Computed values

Within r²SCAN+rVV10, BaPo (Fm-3m) is found to have a shortest Ba–Po distance of 3.57 angstrom.
Within HSE06, ScCr2GeS6 (R3) is found to have a calculated VBM–CBM gap of 0.00 eV.